Simulation summary

compound; symmetry; system; method; remark; ΔE_sub [eV]
TaRu6Al5; C2/m; Au substituting for Ru (next to 7 Al, 6 Ru and 1 Ta), 1 in 18; r2SCAN+rVV10; doubtful: it includes the strain energy of another functional's geometry; 0.0
MoW2NbB4; Amm2, #38; C substitutional on B (CB) (site 1 of 3), 1-in-12 replacement; r²SCAN; -; 2.4
Ti3TaC; C2/m; P substituting for C, 1 in 6; HSE06; -; 0.5
SnRh2Y; I4/mmm, #139; Al substitutional on Sn (AlSn), 1-in-8 replacement; PET-OMAD-S (machine-learned potential); -; -0.3
Ir3Fe; P4/mmm, #123; Pb substitutional on Ir (PbIr) (site 2 of 2), 1-in-24 replacement; PBEsol; -; 2.1
TaY3O7; P-1, #2; N substitutional on O (NO) (site 1 of 7), 1-in-28 replacement; MACE-MPA-0 (machine-learned potential); -; 4.1
americium dioxide; Fm-3m, #225; N substitutional on O (NO), 1-in-16 replacement; PBEsol; -; 3.7
antiperovskite InSm3N; -; Sn substitutional on In (SnIn), 1-in-8 replacement; r²SCAN; -; -1.6
Rh3La2MgGe4; P-4m2, #115; K substitutional on La (KLa), 1-in-8 replacement; vdW-DF2; doubtful: it includes the strain energy of another functional's geometry; 2.0
Pt6Sr2BSb; R-3m, #166; C substitutional on B (CB), 1-in-4 replacement; BEEF-vdW; -; 1.8
AlCo2Ta; Fm-3m, #225; Ir substitutional on Co (IrCo), 1-in-16 replacement; r2SCAN+rVV10; doubtful: it includes the strain energy of another functional's geometry; -0.6
AgTe3I; Pmna, #53; As substitutional on Te (AsTe) (3-fold site), 1-in-24 replacement; r²SCAN; -; 0.8